Computed values

DD-r2SCANH with spin-orbit coupling run on Na2CdGeS4 (I-4) finished: calculated bandgap energy = 4.3 eV
DFT-PBEsol run on LiIrPtGa (F-43m) finished: calculated bandgap energy = 0.0 eV
DFT-HSE06 run on CsK2AuO2 (Pnnm) finished: calculated bandgap energy = 3.0 eV
r2SCAN+rVV10 run on NaIn3Se3 (Pnnm) finished: calculated bandgap energy = 1.0 eV
DFT-PBE run on PdCuZn2 (Fm-3m) finished: calculated bandgap energy = 0.0 eV
DFT-HSE06 run on NaInSe2 (I-42d) finished: calculated bandgap energy = 2.4 eV
DFT-PBEsol run on NaLiPbO3 (C2/m) finished: calculated bandgap energy = 1.4 eV
DFT-HSE06 run on S3O8 (Cm) finished: calculated bandgap energy = 6.6 eV
QSGW run on LiZnSb (F-43m) finished: calculated bandgap energy = 1.4 eV
DFT-r2SCAN run on Ti2Mn3NiC (P4/mmm) finished: calculated bandgap energy = 0.0 eV
DFT-HSE06 run on KTmS2 (R-3m) (remark: 4f levels left out) finished: calculated bandgap energy = 3.3 eV
DFT-r2SCAN run on ordered K2.5Na2.5TlO4 (Pmc2_1) finished: calculated bandgap energy = 1.8 eV